Computed values

With GGA-PBE, we obtain for ordered YSc0.5In0.5N2 (space group I-4m2) a hole mass (harmonic mean over directions) of 0.409 m_e.
Calculations on Cs2RbPb3I9 (space group P-3m1) with GGA-PBE yield an energy of formation of -1.12 eV/atom.
Calculations on silicon(IV) oxide (space group Ama2) with GGA-PBEsol yield a longest distance from Si to its first shell of neighbours of 1.622 Å.
Calculations on CdZn2S3 (space group P3m1) (+3% uniaxial strain along [11-20]) with HSE06@PBE yield a calculated band gap of 2.30 eV.
Calculations on a 2D slab of In2PBr (-1.2% equibiaxial in-plane strain) with PBE+D3(BJ) yield an electron affinity of 5.18 eV.
With GGA-PBE, we obtain for FeNi (space group R-3m) a net moment of 1.60 μB/atom. When Fe0.5Ni0.5 (alloy, Fm-3m) is measured, the saturation moment per atom is 1.56 μB (single crystal, 300 K, disordered, volume magnetization).
Calculations on boron monophosphide (space group P-6m2) with rev-vdW-DF2 yield a calculated band gap of 0.59 eV. In experiments on BP (zinc blende, F-43m), the band gap is 2.0 eV.
Calculations on tetragonal perovskite lead(II) titanate with GGA-PBE yield an energy relative to the Pm-3m structure of -41.22 meV/atom.
With GGA-PBEsol, we obtain for Cs2HfVBr6 (space group P-3m1) a density of states within about 0.2 eV of the Fermi level of 0.371 states/eV per atom, a spin polarisation near the Fermi level of -78.35 % and a largest spin moment on one atom of 1.685 μB.
With GGA-PBE, we obtain for TaNb2VN4 (space group R3m) (at 4.5 GPa) a volume of 10.2 Å³/atom.
Calculations on CuFeP (space group P-62m) (under 6 GPa) with GGA-PBE yield a density of states within about 0.2 eV of the Fermi level of 0.544 states/eV per atom and a largest spin moment on one atom of 1.810 μB.
With GGA-PBEsol, we obtain for ordered Sn0.125Ge0.75Si0.125 (space group Cm) (biaxial ε∥ = +3%, (001) plane) a density of states within about 0.2 eV of the Fermi level of 0.065 states/eV per atom, an energy relative to the unstrained cell of 16.13 meV/atom and a mean in-plane stress, positive in tension of 3.467 GPa.